Simulation summary

LDA predicts that the (10-10) surface plane of Rb2NaRhCl6 (P-3m1) (12.0 Å thick film) has an electron affinity of 3.65 eV.
TASK gives a sheet of ordered Hf0.6Zr0.4S0.8Se1.2 an electron affinity of 4.73 eV.
LDA predicts that the (100) surface plane of Pb3Sn2SeTe4 (Imm2) (8.9 Å thick film) has an electron affinity of 4.20 eV.
GGA-PBEsol predicts that the (001) surface plane of KAl2NbO6 (C2/c) (11.3 Å thick film) has an electron affinity of 3.38 eV.
r2SCAN+rVV10 gives a (001) film of PbCl2 (about 9 Å thick) an electron affinity of 3.20 eV.
HSEsol predicts that the (100) surface of CsAuH3 (I4/mmm) (6.2 Å film) has an electron affinity of 1.66 eV.
GGA-PBEsol predicts that the (100) surface of Ca4BiTe2Br (I4/mmm) (9.4 Å film) has an electron affinity of 2.84 eV.
r2SCAN+D3(BJ) predicts that a sheet of ordered Hf0.5Ti0.5SSe (Pm) (2L) has an electron affinity of 5.62 eV.
HSE12 gives a (11-20) film of CuIrS2 (about 14 Å thick (on the ordered crystal's own axes)) an electron affinity of 4.47 eV.
LDA gives a neutral lead-on-calcium antisite defect (Pb_{Ca}) in a sheet of Ca2PbBr6 (periodic cell with 27 atoms) an electron affinity of 3.90 eV.
rev-vdW-DF2 predicts that a sheet of ordered In0.5Ga0.5Se (C2/m) (1-layer slab) has an electron affinity of 4.49 eV.
HSE06 gives the (110) surface of Rb4HfTe4 (I-42m) (20.9 Å film) an electron affinity of 1.66 eV.
HSE06 gives a (11-20) film of ScTlGeCl6 (around 10 Å in thickness, indices relative to the ordered structure's axes) an electron affinity of 3.02 eV.
r²SCAN predicts that the (010) surface plane of ordered Cs0.4Li0.6I (C2/m) (4.7 Å thick film) has an electron affinity of 1.54 eV.
HISS predicts that the (010) surface of Na3SbCo2O6 (C2/m) (9.1 Å film) has an electron affinity of 1.63 eV.
r²SCAN gives the (110) surface of InGa2As3 (C2221) (16.5 Å film) an electron affinity of 3.71 eV.
GGA-PBEsol gives the (010) surface plane of CuCdGaS3 (Cm) (3.8 Å thick film) an electron affinity of 3.68 eV.
r²SCAN predicts that a neutral oxygen vacancy defect (Vac_{O}) (site 2 of 3) in a sheet of copper germanate (periodic cell with 30 atoms) (remark: not the ground state; doubtful) has an electron affinity of 5.97 eV.
r²SCAN gives the (100) surface plane of ordered Cd0.8Zn0.2S (Imm2) (8.1 Å thick film) an electron affinity of 4.06 eV.
vdW-DF-C09 gives the (010) surface plane of Ba2CaAg2S4 (C2/m) (8.1 Å thick film) an electron affinity of 2.38 eV.
GGA-PBEsol predicts that a (010) film of KCNS (around 13 angstroms thick, outermost sulfur swapped out for tellurium) has an electron affinity of 2.02 eV.
MS1 predicts that a neutral chlorine vacancy defect (Vac_{Cl}) (next to 1 Cd and 2 Mg) in a sheet of MgCd2Cl6 (periodic cell with 27 atoms) (remark: doubtful) has an electron affinity of 4.25 eV.
HISS gives the (110) surface of NiMoO4 (Cmcm) (4.7 Å film) an electron affinity of 5.26 eV.
HSE06 predicts that the (100) surface of Sr4SbTe2Cl (I4/mmm) (9.8 Å film) has an electron affinity of 2.12 eV.